Computed values

We ran hybrid DFT (HSE06) on tetragonal In₄BAs₅ (I4̄) and found that its calculated lowest direct band-gap energy E_dir is 0.853 eV and its directionally averaged hole effective mass (harmonic mean) is 0.117 m₀.
We ran hybrid DFT (HSE06) on monoclinic Ga₂Si₂O₇ (C2/m) (constrained to the Al₂Si₂O₇ lattice) and found that its calculated lowest direct band-gap energy E_dir is 6.290 eV.